Simulation summary

DFT-PBEsol run on magnesium cadmium sulfide MgCd2S3 (I-4m2), cell parameters taken from MgZn2S3 finished: mean nearest-neighbour distance = 2.347 angstrom, Cd-site bond length averaged over the 4 nearest neighbours = 2.394 angstrom
HSEsol run on calcium tin antimonide CaSn2Sb2 (P-3m1), cell parameters taken from CaZn2Sb2 finished: computed E_gap = 0.00 eV
GLLB-SC run on sphalerite (ZnS) finished: computed smallest valence-to-conduction band gap at the same k-point = 3.728 eV [expt.: band gap 3.67 eV (cubic, 298 K)]
DFT-PBE run on MoTiGe2Si2 (F222) finished: density of electronic states g(E) within roughly 0.2 eV on either side of the Fermi level = 0.481 states/eV per atom